DFT results

Within LAK on r2SCAN geometries, an O atom (bonded to 2 In and 1 Ga at 1.85 to 2.24 Å) in amorphous 2:1:1 indium-gallium-zinc oxide (defect-free, quenched sample 6) (remark: such values missed their lab check; a learned potential made the glass) is found to have a ¹⁷O quadrupolar coupling constant C_Q of 3.52 MHz.